rev-vdW-DF2 run on SnAu₂SbBi₂ in #8 finished: density of states within about 0.2 eV of the Fermi energy = 0.317 states/eV per atom
r2SCAN meta-GGA run on CoRuV₆ in #200, +1% strain along the [001] axis, no transverse cell relaxation finished: density of states within about 0.2 eV of the Fermi energy = 0.778 states/eV per atom, elastic strain energy = 1.587 meV/atom, uniaxial stress (tension positive) = 4.125 GPa
LAK run on ordered Al₀.₅Ga₀.₅ in #166, -1% biaxial strain parallel to (0001) finished: density of states within about 0.2 eV of the Fermi energy = 0.363 states/eV per atom, mean magnitude of the group velocity on the Fermi surface = 15.14 10⁵ m/s
r²SCAN+SOC run on C11b NbSi2 in I4/mmm, +2.25% shear strain between [100] and [001] finished: density of states within about 0.2 eV of the Fermi energy = 0.287 states/eV per atom, mean magnitude of the group velocity on the Fermi surface = 7.314 10⁵ m/s
r2SCAN meta-GGA run on Sc4AgZn2In in R-3m finished: density of states within about 0.2 eV of the Fermi energy = 0.706 states/eV per atom
BEEF-vdW run on Sn₂NbTiAs₂ in #99, (001)-plane biaxial strain: +4.5%, cell clamped out of plane finished: density of states within about 0.2 eV of the Fermi energy = 0.489 states/eV per atom, elastic strain energy = 53.63 meV/atom, average in-plane stress (tensile positive) = 8.410 GPa
r2SCAN meta-GGA run on Au₂AsSe in #166, cell parameters taken from Au₂SbSe finished: density of states within about 0.2 eV of the Fermi energy = 0.470 states/eV per atom, mean magnitude of the group velocity on the Fermi surface = 7.672 10⁵ m/s
WC run on Mo₄Al₂Nb₃ in #164 finished: density of states within about 0.2 eV of the Fermi energy = 0.661 states/eV per atom
SG4 run on Cu₃AgMo₂Al₂ in #99 finished: density of states within about 0.2 eV of the Fermi energy = 0.425 states/eV per atom
r2SCAN meta-GGA run on Pt₃Fe₃V₂ in #47 (remark: doubtful) finished: density of states within about 0.2 eV of the Fermi energy = 0.551 states/eV per atom, spin polarisation near the Fermi level = -77.44 %, highest spin magnetic moment among all atomic sites = 3.010 μB
BEEF-vdW run on MoTa₄HfSi₄ in #83 finished: density of states within about 0.2 eV of the Fermi energy = 0.604 states/eV per atom
WC run on IrB₂ in #59 finished: density of states within about 0.2 eV of the Fermi energy = 0.272 states/eV per atom
PBEsol+SOC run on UFe2Ge2 in I4/mmm, +2% uniaxial strain along [001] finished: density of states within about 0.2 eV of the Fermi energy = 1.244 states/eV per atom, highest spin magnetic moment among all atomic sites = 1.241 μB, maximum absolute site-resolved orbital moment m_orb = 1.738 μB
r2SCAN meta-GGA run on Fe₃TiY₂Ge₄ in #21, cell parameters taken from Y₂MnFe₃Ge₄ finished: density of states within about 0.2 eV of the Fermi energy = 0.389 states/eV per atom, spin polarisation near the Fermi level = -7.62 %, highest spin magnetic moment among all atomic sites = 2.543 μB
r2SCAN meta-GGA run on Al₆W₂Ti in #21, at p = 9 GPa finished: density of states within about 0.2 eV of the Fermi energy = 0.711 states/eV per atom
SCAN+rVV10 run on MgNi₈ in #139, cell parameters taken from Ni₈Al finished: density of states within about 0.2 eV of the Fermi energy = 0.955 states/eV per atom, spin polarisation near the Fermi level = -65.74 %, highest spin magnetic moment among all atomic sites = 0.610 μB